Task: estimate the WC result for cupric sulfide in P4₂/mmc (uniaxial strain ∥ [100]: +0.8%).
Answer: density of states within about 0.2 eV of the Fermi level 0.378 states/eV per atom and mean Fermi velocity 6.440 10⁵ m/s